Simulation summary

We ran r2SCAN+rVV10 on the reaction Si-O + H2S → Si-SH + H-O of one molecule with one Si-O bond in organosilicate glass (SiCOH) with one methyl group to each Si (modelled as Si22C22O33H66) (at one 1.63 Å bond picked as typical, with the attacked Si bonded to 3 O and 1 C, and the leaving O to 2 Si at an angle of 133° to the bond, in the product) (remark: the glass is a bond-switching model) and found that its Bader charge of the attacked Si is 3.02 e, its Bader charge of the leaving O is -1.47 e, its Bader charge of the molecule's S is -0.69 e and its Bader charge of the transferred H is 0.64 e. We ran dielectric-dependent r2SCAN hybrid on r2SCAN geometries on substitutional As on the Si site at the C core of the vacancy Frank partial in C1 Si1 in P6<sub>3</sub>mc, No. 186 (4H polytype, b = 1/4[0001], ξ along ⟨11-20⟩, faulted (0001) plane, lowest-energy core among those searched, 12.3 Å line length per defect) (remark: the same calculation in r2SCAN missed its lab check in Si) and found that its binding energy to the dislocation (positive if they attract, charge +1) is 0.31 eV.